{"compound": "InN (10-10) surface, otherwise clean", "system": "reaction H2(g) + CH3* → H* + CH4(g) (exchange with a surface group; the molecule's H atom bonds to the surface group's C atom, and the rest of the molecule stays on the surface) at a surface In atom, with an H-terminated N neighbour, 1.61 nm² supercell", "method": "rev-vdW-DF2//r2SCAN+rVV10", "remark": "not checked against measurements", "barrier height referenced to the adsorbed state [eV]": 1.10, "saddle-point energy relative to the separated reactants [eV]": 1.00, "energy barrier of the reverse surface reaction, from adsorbed products [eV]": 1.13, "overall activation energy, largest rise from any state to a later one, with desorption included [eV]": 1.10}
{"compound": "Si(111):F (1 F per top Si)", "system": "etch step (*Si)2SiF2 + Br2(g) → (*Si)SiBrF2 + *SiBr (Br2 breaking the Si-Si back bond; once the site has reacted with 1 F2), 1.15 nm² surface cell", "method": "RPBE//r2SCAN+rVV10", "remark": "r2SCAN+rVV10 missed its lab check on barriers; a lower path may exist; an adsorbed atom starts beneath the surface", "E_act (adsorbed reactants → TS) [eV]": 0.93, "relative TS energy (separated reactants = 0) [eV]": 1.13, "overall reaction barrier, taken as the greatest climb from any state to one after it [eV]": 1.13}
{"compound": "β-Si3N4(0001) with 6.0 × 10¹⁴ NH2/cm² and 6.0 × 10¹⁴ NH/cm²", "system": "etch step (*N)2(*NH)SiCl + HCl(g) + H2O(g) → (*N)(*NH)SiCl2 + *NH + H2O(g) (HCl breaking the Si-N back bond (to *N), with H2O as the proton's relay), 1.50 nm² surface cell", "method": "r2SCAN+rVV10", "remark": "this method missed its lab check on barriers; a higher saddle may lie on the way; a proton is already shared or passed in the adsorbed state", "E_act (adsorbed reactants → TS) [eV]": 3.21}
{"compound": "AlN (10-10) surface, otherwise clean", "system": "reaction Ga(C2H5)3(g) + NH2* → NH(Ga(C2H5)2)* + C2H6(g) (exchange with a surface group; the two bonds swap partners) at a surface Al atom, with an H-terminated N neighbour, 1.23 nm² supercell", "method": "RPBE//r2SCAN+rVV10", "remark": "not checked against measurements; crowded by its periodic images", "barrier height referenced to the adsorbed state [eV]": 1.70, "saddle-point energy relative to the separated reactants [eV]": 1.14, "energy barrier of the reverse surface reaction, from adsorbed products [eV]": 1.37}
{"compound": "α-cristobalite SiO2(101) with 4.9 single silanols per nm²", "system": "reaction O-AlBr2* + H2O → O-AlBr(OH)* + HBr (co-reactant's ligand exchange; following O-H* + AlBr3 → O-AlBr2* + HBr; the grafted Al is bonded to one O and one OH of the surface), 1.63 nm² cell", "method": "RPBE//r2SCAN+rVV10", "remark": "r2SCAN+rVV10 missed its lab check on barriers; a higher saddle may lie on the way; a lower path may exist; the saddle covers only part of the step", "E_act (adsorbed reactants → TS) [eV]": 1.36, "relative energy of the TS (separated reactants = 0) [eV]": 0.56, "overall activation energy (maximum energy increase from any state to any later state, including desorption) [eV]": 1.36}
{"compound": "Ge(100)-(2×1), with one SH and one H on each dimer, and every SH on the same side of the row", "system": "etch step (*Ge)2(*GeH)Ge(SH) + H2O(g) + H2O(g) → (*Ge)(*GeH)Ge(OH)(SH) + *GeH + H2O(g) (H2O breaking the Ge-Ge back bond, with a second H2O as the proton's relay), at a site where one Ge atom starts bonded to S at 2.26, Ge at 2.45, Ge at 2.46, Ge at 2.50 Å, 1.28 nm² cell", "method": "RPBE//r2SCAN+rVV10", "remark": "r2SCAN+rVV10 missed its lab check on barriers", "E(TS) − E(adsorbed state) [eV]": 2.23, "transition-state energy vs. reactants at infinite separation [eV]": 2.09, "transition-state energy relative to the adsorbed products [eV]": 0.90}
{"compound": "(0001) surface of α-Al2O3, hydroxylated with 15.3 bridging OH per nm²", "system": "reaction O-AlMeCl* + H2O2 → O-AlCl(OMe)* + H2O (oxidant's insertion; following O-H* + AlMe2Cl → O-AlMeCl* + CH4; the grafted Al is bonded to one O and two OH of the surface), 1.37 nm² supercell", "method": "HSE06-D3(BJ)//r2SCAN+rVV10", "remark": "not checked against measurements; a structure isn't fully relaxed", "E_act (adsorbed reactants → TS) [eV]": 0.94, "relative energy of the TS (separated reactants = 0) [eV]": 0.25, "reverse energy barrier from the product state before desorption [eV]": 4.99}
{"compound": "Ta(110) bearing 3.3 terrace F per nm²", "system": "etch step *TaF2 + *F → TaF3(g) (the Ta is an adatom, and takes F from the terrace), 1.23 nm² surface cell", "method": "RPBE//r2SCAN+rVV10", "remark": "not checked against measurements", "activation energy E_a [eV]": 1.06, "backward barrier from an intermediate [eV]": 0.21}
{"compound": "pristine Ir(111) surface", "system": "reaction RuO4 → RuO3* + O* (dissociative adsorption), 1.02 nm² surface cell", "method": "RPBE//r2SCAN+rVV10", "remark": "r2SCAN+rVV10 missed its lab check on barriers; a barrierless path may exist; a lower path may exist", "barrier height referenced to the adsorbed state [eV]": 0.31, "saddle-point energy relative to the separated reactants [eV]": -0.96, "activation energy for the back reaction [eV]": 0.30}
{"compound": "Ru(10-10) with 9.8 O per nm² on its terrace", "system": "etch step *RuO + *O → RuO2(g) (the Ru is an adatom, and takes O from the terrace), 0.92 nm² cell", "method": "rev-vdW-DF2//r2SCAN+rVV10", "remark": "not checked against measurements; another form of the site takes a further ligand with no barrier; its electronic state is in doubt; r2SCAN+rVV10's magnetism here may be an artefact", "activation energy E_a [eV]": 0.14, "transition-state energy relative to the adsorbed products [eV]": 0.39}
{"compound": "a-AlOF", "system": "ligand transfer F* + B(CH3)3 → CH3* + BF(CH3)2, which hands CH3 to a top Al atom (originally bonded to 4 F and 2 O), 1.39 nm² surface cell", "method": "HSE06-D3(BJ)//r2SCAN+rVV10", "remark": "r2SCAN+rVV10 missed its lab check on barriers; one site of one small amorphous model; the starting site has a lower form", "E(TS) − E(adsorbed state) [eV]": 1.49, "transition-state energy vs. reactants at infinite separation [eV]": 1.04, "transition-state energy relative to the adsorbed products [eV]": 0.10}
{"compound": "H/Si0.5Ge0.5(100)-(2×1) at a coverage of one H on each dimer atom", "system": "etch step (*Ge)(*Si)(*SiH)GeH + H(g) → (*Ge)(*SiH)GeH2 + *Si• (H• breaking the Ge-Si back bond, from the Ge side), at a site with one Ge that starts bonded to H at 1.54, Si at 2.40, Si at 2.46 and Ge at 2.44 Å, whose 2.40 Å bond breaks, 1.22 nm² cell", "method": "r2SCAN+rVV10", "remark": "this method missed its lab check on barriers; for an etchant aimed at that atom, though a free one may go elsewhere; no saddle was found; one random arrangement of the alloy; semilocal DFT tends to lower or remove radicals' barriers", "E_a from the start of the path [eV]": 0.00}
{"compound": "hydroxylated monoclinic ZrO2(-111), with 4.5 bridging OH per nm²", "system": "reaction O-AlMe(OiPr)* + H2O → O-Al(OH)(OiPr)* + CH4 (co-reactant's ligand exchange; following O-H* + AlMe2(OiPr) → O-AlMe(OiPr)* + CH4; the grafted Al is bonded to two O of the surface), 1.33 nm² cell", "method": "HSE06-D3(BJ)//r2SCAN+rVV10", "remark": "r2SCAN+rVV10 missed its lab check on barriers; a higher saddle may lie on the way; the barrier may be largely the molecule's release from another site", "E_act (adsorbed reactants → TS) [eV]": 1.43, "relative energy of the TS (separated reactants = 0) [eV]": 0.20, "reverse energy barrier from the product state before desorption [eV]": 1.84}
{"compound": "hydroxylated HfO2(-111) of the monoclinic phase, with 2.3 terminal and 2.3 bridging OH groups per nm²", "system": "reaction O-H* + Si2H6 → O-SiH3* + SiH4 (first ligand exchange), 1.31 nm² supercell", "method": "rev-vdW-DF2//r2SCAN+rVV10", "remark": "r2SCAN+rVV10 missed its lab check on barriers", "E_act (adsorbed reactants → TS) [eV]": 0.77, "relative energy of the TS (separated reactants = 0) [eV]": 0.13, "reverse energy barrier from the product state before desorption [eV]": 1.60, "overall activation energy (maximum energy increase from any state to any later state, including desorption) [eV]": 0.77}
{"compound": "fluorinated wurtzite ZnO(10-10) with 11.9 F/nm²", "system": "ligand transfer F* + SiFCl3 → Cl* + SiF2Cl2, which hands Cl to a top Zn atom (originally bonded to 4 F and 1 O), 1.34 nm² surface cell", "method": "HSE06-D3(BJ)//r2SCAN+rVV10", "remark": "r2SCAN+rVV10 missed its lab check on barriers; the surface is metastable, as it has a lower form", "E(TS) − E(adsorbed state) [eV]": 0.50, "transition-state energy vs. reactants at infinite separation [eV]": -0.05, "transition-state energy relative to the adsorbed products [eV]": 1.54, "overall energy barrier, desorption included (largest energy rise from any state to any later state) [eV]": 0.50}
{"compound": "amorphous InGaZnO4 with 6.9 OH groups per square nanometer", "system": "reaction O-H* + O-WCl4* → (O)2WCl3* + HCl (later ligand exchange; following O-H* + WCl5 → O-WCl4* + HCl; the grafted W is bonded to one O and one OH of the surface), 1.16 nm² surface cell", "method": "r2SCAN+rVV10", "remark": "this method missed its lab check on barriers; may be largely strain; one patch of a glass that a learned potential made; other bonds change too; the initial surface has a lower form; the reference surface relaxed to a lower form; the saddle covers only part of the step; the starting fragment isn't quite the equation's", "reaction barrier [eV]": 0.59}
{"compound": "CaF2 surface with (111) orientation", "system": "ligand transfer F* + HBr → Br* + HF, which hands Br to a top Ca atom (originally bonded to 7 F), 1.52 nm² surface cell", "method": "HSE06-D3(BJ)//r2SCAN+rVV10", "remark": "r2SCAN+rVV10 missed its lab check on barriers; a barrierless path may exist; a higher saddle may lie on the way; the saddle covers only a later part of the step", "E_a from the initial state of the path [eV]": 0.06, "transition-state energy vs. reactants at infinite separation [eV]": -0.46}
{"compound": "RuAl(110) with 6.0 Cl per nm² on the terrace", "system": "etch step *RuCl + *Cl → RuCl2(g) (the Ru is an adatom, and takes Cl from the terrace), 1.00 nm² surface cell", "method": "r2SCAN+rVV10", "remark": "not checked against measurements; r2SCAN+rVV10's magnetism here may be an artefact", "activation energy E_a [eV]": 0.69, "transition-state energy relative to the adsorbed products [eV]": 0.49}
{"compound": "a-AlF3", "system": "ligand transfer F* + B(CH3)3 → CH3* + BF(CH3)2, which hands CH3 to a top Al atom (originally bonded to 5 F), 1.39 nm² surface cell", "method": "r2SCAN+rVV10", "remark": "this method missed its lab check on barriers; a higher saddle may lie on the way; one site of one small amorphous model", "E(TS) − E(adsorbed state) [eV]": 1.02, "transition-state energy vs. reactants at infinite separation [eV]": 0.38, "transition-state energy relative to the adsorbed products [eV]": 0.47, "overall energy barrier, desorption included (largest energy rise from any state to any later state) [eV]": 1.02}
{"compound": "3C-SiC(001) (2×1), H-covered apart from the site", "system": "reaction SiH3CH3(g) → SiH2CH3* + H* (dissociative adsorption) at the two atoms of one dimer (bare Si and bare Si), 1.52 nm² surface cell", "method": "r2SCAN+rVV10", "remark": "this method missed its lab check on barriers", "barrier height referenced to the adsorbed state [eV]": 0.19, "saddle-point energy relative to the separated reactants [eV]": -0.51, "activation energy for the back reaction [eV]": 2.62}
{"compound": "hydroxylated β-Ga2O3(010), with 5.8 terminal OH and 5.8 bridging OH per nm²", "system": "reaction O-GaEt2* + N2O → O-GaEt(OEt)* + N2 (oxidant's insertion; following O-H* + GaEt3 → O-GaEt2* + C2H6; the grafted Ga is bonded to one O and one OH of the surface), 1.37 nm² cell", "method": "rev-vdW-DF2//r2SCAN+rVV10", "remark": "not checked against measurements", "barrier height referenced to the adsorbed state [eV]": 1.87, "saddle-point energy relative to the separated reactants [eV]": 1.58, "energy barrier of the reverse surface reaction, from adsorbed products [eV]": 4.78, "overall activation energy, largest rise from any state to a later one, with desorption included [eV]": 1.87}
{"compound": "adsorbate-free GaAs(110)", "system": "reaction AsH2C(CH3)3(g) → AsHC(CH3)3* + H* (dissociative adsorption; AsHC(CH3)3 goes to the Ga atom and H to the As atom) at two bonded surface atoms (bare Ga and bare As), 1.35 nm² surface cell", "method": "HSE06-D3(BJ)//r2SCAN+rVV10", "remark": "r2SCAN+rVV10 missed its lab check on barriers", "barrier height referenced to the adsorbed state [eV]": 1.28, "saddle-point energy relative to the separated reactants [eV]": 0.02, "activation energy for the back reaction [eV]": 1.08}
{"compound": "InSb (110) surface, otherwise clean", "system": "reaction Cl* + H* → HCl(g) (recombinative desorption) at two top atoms that face each other across a trough (In-Cl and Sb-H), 1.80 nm² surface cell", "method": "HSE06-D3(BJ)//r2SCAN+rVV10", "remark": "r2SCAN+rVV10 missed its lab check on barriers", "reaction barrier [eV]": 0.47, "energy barrier of the reverse surface reaction, from adsorbed products [eV]": 0.17, "overall activation energy, largest rise from any state to a later one, with desorption included [eV]": 0.80}
{"compound": "hydroxylated rutile SnO2(110) with 4.7 terminal OH and 4.7 bridging OH per nm²", "system": "reaction O-H* + SnMe(NMe2)3 → O-Sn(NMe2)3* + CH4 (first ligand exchange), 1.29 nm² surface cell", "method": "rev-vdW-DF2//r2SCAN+rVV10", "remark": "r2SCAN+rVV10 missed its lab check on barriers; a barrierless path may exist; a lower path may exist; charge probably enters the slab's conduction band, so it's sensitive to the k-mesh and method; sensitive to the slab's thickness", "barrier height referenced to the adsorbed state [eV]": 1.41, "overall activation energy, largest rise from any state to a later one, with desorption included [eV]": 1.41}